Within DFT (PBEsol), zirconium titanate [No. 115] (external pressure of 5 GPa) (remark: doubtful) is found to have an electron effective mass of 0.97 m0.
HfTa3Si4 [Pm] was studied in DFT (LDA), where its mean Ta-site bond distance (CN = 7) equals 2.630 Å.